Crystal  Space group  System  Functional  Remark  Result
non-crystalline In–Ga–Zn oxide with [In]:[Ga]:[Zn] = 2:1:1  -  O atom (bonded to 2 In and 1 Ga; 3.00 Å from the defect) at interstitial H (charge -1; as H on metal; nearest metals In at 1.8 Å, In at 2.7 Å, Zn at 2.8 Å, Zn at 2.9 Å and Zn at 3.5 Å)  r2SCAN meta-GGA  such values missed their lab check; a learned potential made the glass; usually not the lowest form at this charge  quadrupole coupling C_Q of ¹⁷O 4.64 MHz; field-gradient asymmetry η 0.88
amorphous InGaZnO4 with 6.9 OH per nm²  -  band of the C-C stretch of CH3 bonded to C (mixed with the skeletal bend at SiH2 bonded to N and O; bend of OH bonded to Ga and In; the 4th highest in wavenumber of 4 such; one mode per cell) at the reacting site before the step O-SiH2(NHtBu)* + H2O → O-SiH2(OH)* + tBuNH2 (earlier: SiH2(NHtBu)2 binds at O-H and loses NHtBu as tBuNH2), 1.2 nm² cell  rev-vdW-DF2  such values missed their lab check in r2SCAN+rVV10; one small patch, and a learned potential made the glass  harmonic wavenumber 724 cm-1
Al7BN8  Cm  Ba on B's site, an ordered alloy, in the growth that favours it most, with chemical potentials relative to the elements of -1.12 eV for Ba and -1.72 eV for B  r2SCAN with HSE06 band edges  the host itself is unstable; the chemical potentials are unsure; not checked against measurements  formation energy with Fermi level at valence band top (charge +2) 1.68 eV
bare Ge(100), with buckled dimers (p(2×2))  -  Cl atom (bonded to Zr; one of 3 alike) of intact adsorbed ZrCl4, coverage 0.78 per nm²  r2SCAN ΔSCF on r2SCAN+rVV10 geometries  its lab check passed, but had no case like this  core-level Cl 2p3/2 binding energy (from the vacuum level of the adsorbate-free surface, calibrated to one measured line) 203.22 eV